AuGa, thin film exposing the (001) face, slab thickness of about 9 Å
functional: r²SCAN
remark: doubtful
density of states within about 0.2 eV of the Fermi level: 0.365 states/eV per atom

HfSi4Ti (Amm2, #38), (010) slab, slab thickness = 7.2 Å
functional: GGA-PBE
density of states within about 0.2 eV of the Fermi level: 0.716 states/eV per atom

GePt2Si (Pmc21, #26), (010) slab, slab thickness = 12.2 Å
functional: GGA-PBE
density of states within about 0.2 eV of the Fermi level: 0.449 states/eV per atom

SrCu2Ga (R-3m), (11-20) surface, 8.5 Å film
functional: PBE+D3(BJ)
density of states within about 0.2 eV of the Fermi level: 0.681 states/eV per atom